When Pt<sub>2</sub>Co<sub>3</sub>Fe<sub>5</sub> (No. 123) is calculated with DFT (LDA), the average DOS within approximately ±0.2 eV of the Fermi level is 0.918 states/eV per atom, the spin polarization P close to the Fermi level is -52.40 % and the largest local spin magnetic moment μ<sub>spin</sub> is 2.756 μB.
We ran PBEsol0 on Ti<sub>2</sub>LaLiO<sub>6</sub> (No. 121) (at 9 GPa) and found that its theoretical energy band gap is 4.4 eV.
When FeTi<sub>4</sub>BSi (No. 36) is calculated with DFT-PBE, the largest local spin magnetic moment μ<sub>spin</sub> is 0.710 μB.
When TiSiO<sub>4</sub> (titanium orthosilicate) (No. 216) is calculated with PW91, the average electron effective mass is 3.57 mₑ.
When Ni<sub>6</sub>FeMn (No. 65) is calculated with DFT (LDA), the magnetic moment is 1.1 μB/atom.
We ran PET-MAD-S 1.6 (machine-learned potential) on ZrN (zirconium nitride) (No. 194) ((11-20) plane strained biaxially by -1.5%) and found that its minimum optical phonon frequency ω<sub>min</sub> at the Γ point (imaginary modes negative) is 175.4 cm⁻¹.
When IrTi<sub>2</sub>HfSi<sub>4</sub> (No. 6) ((001) plane strained biaxially by +1.2%) is calculated with MACE-MPA-0 (machine-learned potential), the average volume per atom is 15 Å³ per atom.
We ran PET-MAD-S 1.6 (machine-learned potential) on GeCuPF (No. 123) and found that its VRH shear modulus G is 43.92 GPa, its Hill-averaged Young's modulus is 113.2 GPa, its elastic modulus C<sub>11</sub> is 125.9 GPa, its elastic modulus C<sub>12</sub> is 40.95 GPa, its elastic modulus C<sub>13</sub> is 57.61 GPa and its elastic modulus C<sub>33</sub> is 312.3 GPa.